{"formula": "Sr3ScIn12", "sg": "P4/mmm", "xc": "DFT (r2SCAN)", "3d orbital population per Sc atom (occupied states)": 1.9, "mean energy of the filled scandium 3d states measured from the Fermi level [eV]": -1.59, "5s orbital population per In atom (occupied states)": 1.3, "mean energy of the filled indium 5s states measured from the Fermi level [eV]": -5.04, "5p orbital population per In atom (occupied states)": 2.1, "mean energy of the filled indium 5p states measured from the Fermi level [eV]": -2.58}
{"formula": "calcium metasilicate (CaSiO3)", "sg": "C2/m, no. 12", "xc": "hybrid DFT (HSE06)", "theoretical direct gap E_g^dir [eV]": 6.69, "theoretical fundamental gap including spin–orbit effects [eV]": 6.66}
{"formula": "La4P3Te", "sg": "P63/mmc", "xc": "r2SCAN+rVV10", "mean energy of the filled tellurium 5s states measured from the Fermi level [eV]": -11.69, "5p orbital population per Te atom (occupied states)": 4.5, "mean energy of the filled tellurium 5p states measured from the Fermi level [eV]": -3.35}
{"formula": "LiMnPaO5", "sg": "C2/c, no. 15", "xc": "r2SCAN+U shifted to the HSE06 gap", "direct absorption edge (α = 1 μm⁻¹) [eV]": 3.64, "theoretical energy difference ΔE (absorption onset minus band gap) [eV]": 0.36, "direct absorption edge (α = 10 μm⁻¹) [eV]": 4.01, "linear absorption coefficient (direct transitions, 589 nm) [per μm]": 0.00, "theoretical maximum power conversion efficiency of a 0.5 μm thick solar cell from direct absorption [%]": 0.8}
{"formula": "barium zinc fluoride (BaZnF4)", "sg": "I4_1/a, no. 88", "experiment": "BaZnF4 (Cmc21): refractive index = 1.514 (at 1060 nm, greatest principal value)", "xc": "r2SCAN shifted to the HSE06 gap", "refractive index n (λ → ∞)": 1.47, "high-frequency dielectric constant": 2.18, "real part of the complex refractive index at 589 nm": 1.48, "double refraction at long wavelengths": 0.001, "birefringence at a wavelength of 589 nm": 0.001, "Abbe's number": 89}
{"formula": "PtSiS", "sg": "Pbca, no. 61", "xc": "DFT (r2SCAN)", "cell volume per atom [Å3/atom]": 17}
{"formula": "YSn3", "sg": "Amm2, no. 38", "xc": "DFT (r2SCAN)", "worst-axis ρ_0λ [×10⁻¹⁶ Ω m²]": 29.6}
{"formula": "SmYO2(O2)", "sg": "Cm, no. 8", "xc": "hybrid DFT (HSE06)", "remark": "4f levels left out", "theoretical direct gap E_g^dir [eV]": 5.75}
{"formula": "Cd2SbP2I", "sg": "C2/c, no. 15", "xc": "hybrid DFT (HSE06)", "theoretical direct gap E_g^dir [eV]": 2.31, "theoretical fundamental gap including spin–orbit effects [eV]": 1.98, "theoretical spin-orbit-corrected direct band-gap energy [eV]": 2.30}
{"formula": "Bi4Ru2O11", "sg": "P-1, no. 2", "xc": "DFT (r2SCAN)", "hole effective mass m_h* at 4° from the (001) normal [m₀]": 1.7, "hole effective mass m_h* at 9° from [100] [m₀]": 5.3, "effective hole mass along a direction 8 degrees from the crystallographic b axis [m₀]": 6.7}
{"formula": "Mg3Ga2", "sg": "P4/mbm, no. 127", "xc": "DFT (r2SCAN)", "optical reflectivity R at 450 nm [%]": 73, "optical reflectivity R at 550 nm [%]": 76, "optical reflectivity R at 633 nm [%]": 82, "optical reflectivity R at 650 nm [%]": 82}
{"formula": "CuC3N3H4Cl", "sg": "P-1, no. 2", "xc": "r2SCAN+rVV10", "C24 [GPa]": -2.1, "C25 [GPa]": 1.2, "C26 [GPa]": 6.0, "C34 [GPa]": 3.0, "C35 [GPa]": 14.9, "C36 [GPa]": 0.0}
{"formula": "AgCoIrF6", "sg": "P-31c", "xc": "r2SCAN+U", "V_zz at the F nucleus [×10²¹ V/m²]": 12.9, "η_Q(F)": 0.79}
{"formula": "MoP4O12", "sg": "C2/c, no. 15", "experiment": "MoP4O12 (phase not stated): density = 3.28 g/cm³ (powder, 273 K)", "xc": "r2SCAN+U", "shear modulus G [GPa]": 28.7, "elastic modulus [GPa]": 70.0, "Poisson's ratio σ": 0.22, "density [g cm⁻³]": 3.13, "inverse volume compressibility [GPa]": 35.2, "universal anisotropy index A^U": 2.6}
{"formula": "double perovskite lead manganese tungstate", "sg": "Pnma, no. 62", "xc": "r2SCAN+U", "electron band mass [m₀]": 3.90}
{"formula": "LaCu2Ge2", "sg": "P4/nmm, no. 129", "xc": "DFT (r2SCAN)", "Fermi-level DOS projected onto La 5d orbitals (per eV per La atom)": 0.46, "Fermi-level DOS projected onto La 4f orbitals (per eV per La atom)": 0.092, "Fermi-level DOS projected onto Cu 3d orbitals (per eV per Cu atom)": 0.14, "Fermi-level DOS projected onto Ge 4s orbitals (per eV per Ge atom)": 0.038, "Fermi-level DOS projected onto Ge 4p orbitals (per eV per Ge atom)": 0.39}
{"formula": "Pd2SnTe", "sg": "P-6m2, no. 187", "xc": "DFT (r2SCAN)", "cell volume per atom [Å3/atom]": 21}
{"formula": "Y3NiZn3", "sg": "Imm2", "xc": "DFT (r2SCAN)", "average Bader volume per Y atom [Å3]": 17.9, "average Bader volume per Ni atom [Å3]": 20.7, "average Bader volume per Zn atom [Å3]": 25.0}
{"formula": "Co2NiIr", "sg": "I-4m2, no. 119", "xc": "DFT (r2SCAN)", "average net Bader charge per Co atom [e]": 0.34, "average net Bader charge per Ni atom [e]": 0.05, "average net Bader charge per Ir atom [e]": -0.73}
{"formula": "Rb2GaAlSe4", "sg": "Fddd", "xc": "r2SCAN+rVV10", "shortest Al–Se bond length [Å]": 2.39, "shortest Ga–Se bond length [Å]": 2.41, "shortest Rb–Se bond length [Å]": 3.63}
{"formula": "Ga2SeS2", "sg": "Imm2, no. 44", "xc": "DFT (r2SCAN)", "heat of formation [eV/atom]": -0.8}
{"formula": "KU3O9", "sg": "Cmmm, no. 65", "xc": "r2SCAN+U shifted to the HSE06 gap", "refractive index along the a axis at 589 nm": 2.09, "refractive index for 589 nm light polarised parallel to the b-axis": 2.10, "n (E ∥ c, λ = 589 nm)": 2.16}
{"formula": "Y3Mn2Co7", "sg": "R-3m, no. 166", "xc": "DFT (r2SCAN)", "magnetization [T]": 0.99, "spin polarization at E_F [%]": -53}
{"formula": "ScRh6Ga5", "sg": "Cmmm, no. 65", "xc": "DFT (r2SCAN)", "Fermi-level DOS projected onto Sc 3d orbitals (per eV per Sc atom)": 0.22, "Fermi-level DOS projected onto Rh 4d orbitals (per eV per Rh atom)": 0.40, "Fermi-level DOS projected onto Ga 4s orbitals (per eV per Ga atom)": 0.013, "Fermi-level DOS projected onto Ga 4p orbitals (per eV per Ga atom)": 0.17}